DFT results

compound, symmetry, theory, hole eff. mass (directional harmonic avg.) [m_0]
SnGeSe2, Pmn21, DFT (LDA), 0.223